Crystal; Space group; Case; measured; Method; Remark; Result
BaBiPO6; P312; -; -; AM05; -; "orientationally averaged electronic relative permittivity ε_r,∞ 4.274; directionally averaged long-wavelength refractive index 2.067; signed birefringence (n_ε − n_ω) -0.399"
K4Na4SOSe2; I4mm; -; -; GGA-PBEsol; -; "orientationally averaged electronic relative permittivity ε_r,∞ 3.787; directionally averaged long-wavelength refractive index 1.946"
TiGeO4; F-43m; -; -; r²SCAN; -; "orientationally averaged electronic relative permittivity ε_r,∞ 2.517; directionally averaged long-wavelength refractive index 1.586; signed birefringence (n_ε − n_ω) 0.000"
YInSe2S; Cc; -; -; r²SCAN; -; "orientationally averaged electronic relative permittivity ε_r,∞ 7.707; directionally averaged long-wavelength refractive index 2.776"
Li2Ca2AsP; P-4m2; -; -; GGA-PBEsol; -; "orientationally averaged electronic relative permittivity ε_r,∞ 6.500; directionally averaged long-wavelength refractive index 2.549; signed birefringence (n_ε − n_ω) 0.002"
Sr2Ca2SbBiO; I4mm; uniaxial [001] strain of -2%; -; r²SCAN; doubtful; "orientationally averaged electronic relative permittivity ε_r,∞ 7.805; directionally averaged long-wavelength refractive index 2.794"
MgAg2GeS4; I-4; -; -; GGA-PBEsol; doubtful; "orientationally averaged electronic relative permittivity ε_r,∞ 6.988; isotropic average of the lattice thermal conductivity tensor at 300 K 0.920 W m⁻¹ K⁻¹; lattice contribution to the thermal conductivity normal to the c axis at 300 K 0.959 W m⁻¹ K⁻¹; c-axis κ_lat at 300 K 0.842 W m⁻¹ K⁻¹; isotopically pure lattice thermal conductivity κ_pure at 300 K, averaged over x, y and z 0.924 W m⁻¹ K⁻¹; directionally averaged long-wavelength refractive index 2.643"
rock-salt BaO; Fm-3m; (001) plane strained biaxially by -2.4%; unstrained BaO (Fm-3m): electronic permittivity = 3.9 (from n squared), refractive index = 1.98 (at 589 nm, made by fusion); EV93; -; "orientationally averaged electronic relative permittivity ε_r,∞ 4.029; directionally averaged long-wavelength refractive index 2.007; signed birefringence (n_ε − n_ω) -0.036"
CdZn4STe4; I-4; -; -; GGA-PBEsol; doubtful; "orientationally averaged electronic relative permittivity ε_r,∞ 8.712; directionally averaged long-wavelength refractive index 2.952"
Tl2CdF4; I4/mmm; -; -; EV93; -; "orientationally averaged electronic relative permittivity ε_r,∞ 3.134; directionally averaged long-wavelength refractive index 1.770; signed birefringence (n_ε − n_ω) 0.055"
InNbO4; P2/c; -; -; r²SCAN; -; "orientationally averaged electronic relative permittivity ε_r,∞ 4.836; directionally averaged long-wavelength refractive index 2.199"
NaHfZrN3; C2/m; -; -; r²SCAN; -; "orientationally averaged electronic relative permittivity ε_r,∞ 7.041; directionally averaged long-wavelength refractive index 2.653"
Y4Te3SeF4; Cm; -; -; GGA-PBEsol; doubtful; "orientationally averaged electronic relative permittivity ε_r,∞ 7.626; directionally averaged long-wavelength refractive index 2.762"
ZnCdSn3O8; Cm; -; -; r²SCAN; -; "orientationally averaged electronic relative permittivity ε_r,∞ 3.950; directionally averaged long-wavelength refractive index 1.987"
Cs2TeBr4I2; I4/mmm; -; -; r²SCAN; -; "orientationally averaged electronic relative permittivity ε_r,∞ 4.082; directionally averaged long-wavelength refractive index 2.020"
BeMg2ZnS4; P-42m; -; -; GGA-PBEsol; -; "orientationally averaged electronic relative permittivity ε_r,∞ 4.917; directionally averaged long-wavelength refractive index 2.217; signed birefringence (n_ε − n_ω) -0.037"
K2Au2ICl3; Cm; -; -; r²SCAN; -; "orientationally averaged electronic relative permittivity ε_r,∞ 2.746; directionally averaged long-wavelength refractive index 1.657"
BeO; F-43m; -; "BeO (P63mc): size of the birefringence = 0.014 (single crystal); BeO (phase not stated): refractive index = 1.73 (at 589 nm, single value); BeO (wurtzite, P63mc): electronic permittivity = 3"; LDA; -; "orientationally averaged electronic relative permittivity ε_r,∞ 3.100; directionally averaged long-wavelength refractive index 1.761; signed birefringence (n_ε − n_ω) 0.000"
ZnCdSi2P3As; P1; -; -; r2SCAN+D4; -; "orientationally averaged electronic relative permittivity ε_r,∞ 10.01; directionally averaged long-wavelength refractive index 3.164"
Cd4MgS4Se; R3m; (11-20) plane strained biaxially by +2.4%; -; r²SCAN; doubtful; "orientationally averaged electronic relative permittivity ε_r,∞ 5.327; directionally averaged long-wavelength refractive index 2.308"
Cs4AuI2Cl; P2/m; -; -; GGA-PBEsol; -; "orientationally averaged electronic relative permittivity ε_r,∞ 3.049; directionally averaged long-wavelength refractive index 1.746"
Sr4SiGeO8; F222; -; -; GGA-PBEsol; -; "orientationally averaged electronic relative permittivity ε_r,∞ 3.214; directionally averaged long-wavelength refractive index 1.793"
cubic CsYbCl3; -; uniaxial [110] strain of +2.4%; -; GGA-PBEsol; doubtful; "orientationally averaged electronic relative permittivity ε_r,∞ 2.900; directionally averaged long-wavelength refractive index 1.703"
Cd2SeTe; P-4m2; -; -; r²SCAN; doubtful; "orientationally averaged electronic relative permittivity ε_r,∞ 7.162; directionally averaged long-wavelength refractive index 2.676"
SnZrSi2O7; C2; -; -; AM05; -; "orientationally averaged electronic relative permittivity ε_r,∞ 4.154; directionally averaged long-wavelength refractive index 2.038"
Sc6YGaO12; R-3; -; -; HLE16; -; "orientationally averaged electronic relative permittivity ε_r,∞ 4.219; directionally averaged long-wavelength refractive index 2.054; signed birefringence (n_ε − n_ω) -0.021"
NaLi2VS2Se2; Cmm2; -; -; r²SCAN; -; "orientationally averaged electronic relative permittivity ε_r,∞ 2.959; directionally averaged long-wavelength refractive index 1.720"
AgCd2AlSe4; I-42m; -; -; GGA-PBEsol; doubtful; "orientationally averaged electronic relative permittivity ε_r,∞ 7.707; directionally averaged long-wavelength refractive index 2.776"
ZnCdSSe; Cm; -0.5% biaxial strain in the (001) plane; -; GGA-PBEsol; doubtful; "orientationally averaged electronic relative permittivity ε_r,∞ 6.817; directionally averaged long-wavelength refractive index 2.611"
TiSiC2; R3m; (0001) plane strained biaxially by +1%; -; GGA-PBEsol; doubtful; "orientationally averaged electronic relative permittivity ε_r,∞ 14.09; directionally averaged long-wavelength refractive index 3.753"
Rb3TlCl4; I4/mmm; +1.5% biaxial strain in the (100) plane; -; r²SCAN; -; "orientationally averaged electronic relative permittivity ε_r,∞ 2.609; directionally averaged long-wavelength refractive index 1.615"
Rb2PdF2IBr; Pm; -; -; r²SCAN; doubtful; "orientationally averaged electronic relative permittivity ε_r,∞ 3.140; directionally averaged long-wavelength refractive index 1.772"